Calculated properties

orthorhombic calcium scandium platinum silicide (Ca2ScPt4Si3) in C222 was studied in DFT (PBEsol), where its length of lattice vector a equals 5.833 Å, its length of lattice vector b equals 5.873 Å and its lattice constant c equals 10.52 Å.
Within r2SCAN meta-GGA, a Cu-on-Ir substitution (site 2 of 4) in 9M-BaIrO3 (sublattice concentration 1/6) is found to have a length of lattice vector a of 10.00 Å, a length of lattice vector b of 5.746 Å, a lattice constant c of 15.09 Å, an average nearest-neighbor distance at the 6-coordinate dopant site of 2.067 Å and a change in cell volume per atom of -1.016 %.
An Al-on-Zn substitution in tetragonal mercury zinc selenide (HgZnSe2) in P-4m2 (sublattice concentration 1/8) was studied in r2SCAN meta-GGA, where its length of lattice vector a equals 4.165 Å, its lattice constant c equals 6.052 Å, its average nearest-neighbor distance at the 4-coordinate dopant site equals 2.430 Å and its change in cell volume per atom equals 1.297 %.
Within r2SCAN meta-GGA, CdSnAsSb in I212121 is found to have a length of lattice vector a of 6.317 Å, a length of lattice vector b of 6.387 Å and a lattice constant c of 12.52 Å.
Within r2SCAN meta-GGA, a Si-on-C substitution (5-fold site) in orthorhombic cesium sodium carbide (CsNaC2) in Pbcm (sublattice concentration 1/16) is found to have a length of lattice vector a of 8.528 Å, a length of lattice vector b of 6.917 Å, a lattice constant c of 6.623 Å, a d_avg (doped site to nearest atom) of 1.681 Å and a change in cell volume per atom of 4.433 %.
A Ga-on-In substitution (site 2 of 2) in tetragonal indium aluminum antimonide (In3AlSb4) in I-42m (sublattice concentration 1/12) was studied in r2SCAN meta-GGA, where its length of lattice vector a equals 6.439 Å, its lattice constant c equals 12.82 Å, its average nearest-neighbor distance at the 4-coordinate dopant site equals 2.688 Å and its change in cell volume per atom equals -1.216 %.
Ba2OsH6 in Fm-3m was studied in r2SCAN meta-GGA, where its length of lattice vector a equals 8.052 Å.
Within r2SCAN meta-GGA, a Hf-on-Sc substitution (site 2 of 2) in rhombohedral scandium titanium vanadium oxide (Sc2TiVO6) in R3 (with 12.5% hafnium) (remark: not the ground state) is found to have a length of lattice vector a of 5.218 Å, a lattice constant c of 14.08 Å, an average nearest-neighbor distance at the 6-coordinate dopant site of 2.101 Å and a change in cell volume per atom of 0.925 %.
A Se-on-Sc substitution in rock salt ScN in Fm-3m (sublattice concentration 1/27) was studied in r2SCAN meta-GGA, where its length of lattice vector a equals 4.495 Å, its average nearest-neighbor distance at the 6-coordinate dopant site equals 2.233 Å and its change in cell volume per atom equals -0.172 %.
A S-on-Se substitution in tetragonal silver copper manganese selenide (AgCu2MnSe4) in I-42m (with 25% sulfur) was studied in DFT (PBEsol), where its length of lattice vector a equals 5.544 Å, its lattice constant c equals 10.52 Å, its average nearest-neighbor distance at the 4-coordinate dopant site equals 2.261 Å and its change in cell volume per atom equals -4.041 %.
tetragonal Sr2LaCoMnO7 in I4mm was studied in DFT (PBEsol), where its length of lattice vector a equals 3.794 Å and its lattice constant c equals 19.78 Å.
A Bi-on-Pb substitution in rock salt PbS (sublattice concentration 1/16) was studied in r2SCAN meta-GGA, where its length of lattice vector a equals 5.969 Å, its average nearest-neighbor distance at the 6-coordinate dopant site equals 2.902 Å and its change in cell volume per atom equals -0.296 %.
Within r2SCAN meta-GGA, a Sn-on-Ru substitution in rhombohedral bismuth ruthenium fluoride (BiRuF6) in R-3 (sublattice concentration 1/4) is found to have a length of lattice vector a of 5.292 Å, a lattice constant c of 15.17 Å, an average nearest-neighbor distance at the 6-coordinate dopant site of 1.971 Å and a change in cell volume per atom of 1.468 %.
Within HSE06 hybrid DFT, a Se-on-Cl substitution (1-fold site) in monoclinic rubidium palladium mercury chloride (Rb2PdHg2Cl8) in C2/m (sublattice concentration 1/16) is found to have a length of lattice vector a of 11.81 Å, a length of lattice vector b of 7.101 Å, a lattice constant c of 10.18 Å, a d_avg (doped site to nearest atom) of 2.421 Å and a change in cell volume per atom of 0.823 %.
A C-on-Ge substitution in monoclinic Cu2GeTe3 in Cm (sublattice concentration 1/5) was studied in r2SCAN meta-GGA, where its length of lattice vector a equals 7.221 Å, its length of lattice vector b equals 12.48 Å, its lattice constant c equals 4.267 Å, its average nearest-neighbor distance at the 4-coordinate dopant site equals 2.289 Å and its change in cell volume per atom equals -3.582 %.
Within DFT (PBEsol), a W-on-Fe substitution in naquite (FeSi) (sublattice concentration 1/16) is found to have a length of lattice vector a of 4.440 Å, an average nearest-neighbor distance at the 13-coordinate dopant site of 2.590 Å and a change in cell volume per atom of 2.545 %.